Computed values

| Crystal | Symmetry | Theory | Mean Bader charge (Rb) [e] | Mean Bader charge (Np) [e] | Mean Bader charge (Br) [e] |
|---|---|---|---|---|---|
| monoclinic Br6 Np1 Rb1 | C2/m, monoclinic | r2SCAN+rVV10 | 0.89 | 2.14 | -0.50 |